HISS gives the oxygen vacancy with an added fluorine atom near the interface of monoclinic HfO₂(001) deposited on amorphous SiO₂ (at a depth of 2.0 Å in amorphous SiO₂ from interface 1) (remark: one site in one model; not checked against measurements) a binding energy (positive if bound) relative to a free F atom (charge +1 before and after) of 7.08 eV, a binding energy (positive if bound) relative to a free F atom (Fermi level at the VBM of monoclinic HfO2) of 2.14 eV and a binding energy (positive if bound) relative to a free F atom (Fermi level at mid-gap of monoclinic HfO2) of 5.40 eV.